{"compound": "interfacial F in the Rh(111)/N-TaN(0001) coincidence interface (N-terminated TaN, WC structure type)", "system": "most stable site, one solute atom per 1.00 nm², matched at 16:13 surface cells, rotated by 13.9°, TaN strained by 1.5% and 1.5%", "method": "r2SCAN", "remark": "an idealized interface, with no sites tried inside the TaN", "distance from the F solute to the nearest Rh atom [Å]": 2.25, "distance from the F solute to the nearest N atom [Å]": 2.63, "q_Bader of the F solute [e]": -0.68, "Voronoi volume V_V of solute F [Å³]": 13.2}